Calculated properties

crystal & space group & system & theory & remark & E$_{surf}$ [J m⁻²] \\
\hline
Tl2Sr2O5 & Cmc21 & (130) surface & r2SCAN & - & 0.56 \\
Sn$_2$HgMgAs$_4$ & I$\bar{4}$ & (101) slab & r²SCAN+rVV10 & may be polar & 0.71 \\
Sn$_2$Ag$_2$Te$_3$ & P2$_1$/c & (12$\bar{1}$) slab & r²SCAN+rVV10 & perhaps lowered by a distortion & 0.38 \\
Pd$_7$Te$_3$ & C2/m & (11$\bar{2}$) slab & r2SCAN & - & 0.35 \\
MnCoSi4 & Cmce & (101) surface, no spin & r2SCAN & - & 1.84 \\
ZnGaAlSiAs4 & I-4 & (110) surface & r2SCAN & - & 0.79 \\
Cs$_2$Te & Pnma & (001) slab & r²SCAN+rVV10 & - & 0.25 \\
Sn$_2$ZrSe$_4$ & Pbam & (010) slab & r²SCAN+rVV10 & - & 0.20 \\